Simulation summary

With DFT (r2SCAN), we obtain for MnZn$_{2}$As$_{2}$ (space group P4$_{2}$/nmc, #137) a calculated density of 5.52 g/cm^3, an E$_{hull}$ (compound itself excluded from the hull) of 19 meV atom⁻¹ and a cohesive energy of the solid of 2.65 eV atom⁻¹.
With DFT (r2SCAN), we obtain for PbSb2O6-type MnSb$_{2}$O$_{6}$ a calculated density of 5.99 g/cm^3, an E$_{hull}$ (compound itself excluded from the hull) of 42 meV atom⁻¹ and a cohesive energy of the solid of 4.47 eV atom⁻¹.